Calculated properties

Q: What does r2SCAN give for Zr₈Ru₃Zn (P422, No. 89)?
A: The formation energy per atom is -0.32 eV per atom.

Q: What does r2SCAN give for Li₃AuBi (R3m, No. 160)?
A: The formation energy per atom is -0.45 eV per atom.

Task: estimate the PBEsol result for Co₂₁Sn₂B₆ (Fm-3m, No. 225).
Answer: formation energy per atom -0.22 eV per atom

Task: estimate the PBEsol result for In₄GeSb₂Te (I-42m, No. 121).
Answer: formation energy per atom -0.09 eV per atom

Task: estimate the r2SCAN result for HfNiAl (P-62m).
Answer: formation energy per atom -0.67 eV per atom

Task: estimate the r2SCAN+rVV10 result for Si₃Te₂S (P-3m1, No. 164).
Answer: formation energy per atom 0.23 eV per atom

Experimentally, SiO2 (P3221) has a formation enthalpy of -910.7 kJ/mol, or -3.146 eV/atom (alpha quartz, single crystal, 298.15 K).
Task: estimate the r2SCAN result for alpha-quartz silica (P3₂21, No. 154).
Answer: formation energy per atom -3.02 eV per atom

Experiment gives As4S4 (C2/c) a formation enthalpy of -31 kJ/mol for AsS (β, 298.15 K).
Q: What does r2SCAN+rVV10 give for tetraarsenic tetrasulfide (C2/c, No. 15)?
A: The formation energy per atom is -0.16 eV per atom.

Q: What does r2SCAN+U give for CuMnO₂ (C2/m, No. 12)?
A: The formation energy per atom is -1.51 eV per atom.

Task: estimate the r2SCAN result for YBi(PO₄)₂ (I-4m2, No. 119).
Answer: formation energy per atom -2.67 eV per atom

Q: What does r2SCAN give for Mo₃Si₄ (I4/mmm, No. 139)?
A: The formation energy per atom is -0.41 eV per atom.

Q: What does r2SCAN give for rubidium lithium molybdate (Cc, No. 9)?
A: The formation energy per atom is -2.31 eV per atom.

Q: What does r2SCAN+rVV10 give for CdPtTeO6 (P-31c)?
A: The formation energy per atom is -1.10 eV per atom.

When CdSnAs2 (I-42d) is measured, the formation enthalpy is -60.7 kJ/mol.
Q: What does r2SCAN+rVV10 give for chalcopyrite cadmium tin arsenide?
A: The formation energy per atom is -0.18 eV per atom.

Task: estimate the r2SCAN+U result for vanadium oxydifluoride (Cc, No. 9).
Answer: formation energy per atom -2.85 eV per atom

Q: What does r2SCAN+U give for FeNbO4 (I41md)?
A: The formation energy per atom is -2.44 eV per atom.

Q: What does r2SCAN give for Zr₂MoCd (Fm-3m, No. 225)?
A: The formation energy per atom is -0.02 eV per atom.

Task: estimate the r2SCAN+rVV10 result for Ca₂P₂S₆ (P2₁/c, No. 14).
Answer: formation energy per atom -1.26 eV per atom

Q: What does r2SCAN give for V3Ru4Si (P4/mmm)?
A: The formation energy per atom is -0.49 eV per atom.

Q: What does r2SCAN+U give for MgVO2 (R-3m)?
A: The formation energy per atom is -2.59 eV per atom.

Task: estimate the r2SCAN+rVV10 result for Hg3CdS4 (P-43m).
Answer: formation energy per atom -0.34 eV per atom

Q: What does r2SCAN give for Ca₂Pt₂Ge (C2/c, No. 15)?
A: The formation energy per atom is -1.03 eV per atom.

Task: estimate the r2SCAN+rVV10 result for Ga₂SiS (P-3m1, No. 164).
Answer: formation energy per atom -0.21 eV per atom

Experimentally, GdOCl (P4/nmm) has a formation enthalpy of -983.7 kJ/mol, or -3.398 eV/atom (tetragonal, 298 K).
Task: estimate the r2SCAN+rVV10 result for gadolinium oxychloride (P4/nmm, No. 129).
Answer: formation energy per atom -3.47 eV per atom

Q: What does r2SCAN+rVV10 give for Ge₂Se₃ (P2₁/c, No. 14)?
A: The formation energy per atom is -0.16 eV per atom.

Q: What does r2SCAN+rVV10 give for In2GeTe (I-42d)?
A: The formation energy per atom is -0.21 eV per atom.

Task: estimate the r2SCAN result for Mn₂Ga (I4/mmm, No. 139).
Answer: formation energy per atom -0.14 eV per atom

Q: What does r2SCAN give for Ba₂FeUO₆ (Fm-3m, No. 225)?
A: The formation energy per atom is -3.03 eV per atom.

Task: estimate the r2SCAN result for Sr₄IrO₆ (R-3c, No. 167).
Answer: formation energy per atom -2.50 eV per atom

Task: estimate the r2SCAN+U result for Mg3Ni3MnO8 (R-3m).
Answer: formation energy per atom -2.11 eV per atom

Q: What does r2SCAN give for ordered CoGe₀.₅Si₀.₅ (P2₁, No. 4)?
A: The formation energy per atom is -0.22 eV per atom.

Q: What does r2SCAN+rVV10 give for sinhalite (MgAlBO₄)?
A: The formation energy per atom is -3.08 eV per atom.